{"compound": "bixbyite In2O3", "space_group": "#206", "system": "Ge_In–F_i pair, charge +1, spin 1/2, on the In site with 6 O at a mean 2.18 Å, about C1 symmetry, nucleus: F with 2 In at 2.10 to 2.14 Å and 1 O at 2.34 Å, part of the defect, 2.34 Å from the atom with the most spin", "method": "r2SCAN on HSE06 geometries", "remark": "a lower, rearranged state exists; in a test radical the isotropic part was over 25% off the all-electron value", "isotropic ¹⁹F hyperfine coupling a [MHz]": 88.1, "axial ¹⁹F hyperfine coupling b (A∥ = a + 2b) [MHz]": 115}
{"compound": "α-quartz SiO2", "space_group": "P3221", "system": "interstitial F next to interstitial H, charge -1, spin 1/2, about C1 symmetry, nucleus: F with 1 Si at 1.70 Å, part of the defect, 2.55 Å from the atom with the most spin", "method": "r2SCAN on HSE06 geometries", "remark": "this charge is never the stable one; in a test radical the isotropic part was over 25% off the all-electron value", "isotropic ¹⁹F hyperfine coupling a [MHz]": 13.2, "axial ¹⁹F hyperfine coupling b (A∥ = a + 2b) [MHz]": 23.4}
{"compound": "wurtzite GaN", "space_group": "#186", "system": "O_N–F_i pair, charge +1, spin 1/2, about C1 symmetry, nucleus: F with 1 Ga at 1.84 Å, part of the defect, 2.18 Å from the atom with the most spin", "method": "HSE06 hybrid DFT", "remark": "this charge is never the stable one; in a test radical the isotropic part was over 25% off the all-electron value", "isotropic ¹⁹F hyperfine coupling a [MHz]": 301, "axial ¹⁹F hyperfine coupling b (A∥ = a + 2b) [MHz]": 118}
{"compound": "diamond cubic Si", "space_group": "Fd-3m", "system": "vacancy of Si next to interstitial F, charge -1, spin 1, about C3v symmetry, nucleus: F with 1 Si at 1.63 Å, part of the defect, 2.82 Å from the atom with the most spin", "method": "DD-PBE0 on HSE06 geometries", "remark": "rough, as it's sensitive to the k-mesh", "isotropic ¹⁹F hyperfine coupling a [MHz]": 0.05, "axial ¹⁹F hyperfine coupling b (A∥ = a + 2b) [MHz]": -6.21}
{"compound": "HfO2", "space_group": "Pca21", "system": "F on O's site, charge 0, spin 1/2, on the O site with 3 Hf at a mean 2.10 Å, about C1 symmetry, nucleus: F with 3 Hf at 2.19 to 2.28 Å and 1 O at 2.49 Å, part of the defect, 2.19 Å from the atom with the most spin", "method": "r2SCAN on HSE06 geometries", "remark": "this charge is never the stable one; the electron may be partly the host's own; in a test radical the isotropic part was over 25% off the all-electron value", "isotropic ¹⁹F hyperfine coupling a [MHz]": 0.67, "axial ¹⁹F hyperfine coupling b (A∥ = a + 2b) [MHz]": 2.87}
{"compound": "4H-SiC", "system": "F_C–Vac_Si pair, 4H polytype, charge 0, spin 1/2, on the hexagonal site of C and the quasi-cubic site of Si, about C1 symmetry, nucleus: F with 2 Si at 1.89 to 1.94 Å, part of the defect, 3.48 Å from the atom with the most spin", "method": "r2SCAN on HSE06 geometries", "remark": "in a test radical the isotropic part was over 25% off the all-electron value", "isotropic ¹⁹F hyperfine coupling a [MHz]": -8.86, "axial ¹⁹F hyperfine coupling b (A∥ = a + 2b) [MHz]": 1.27}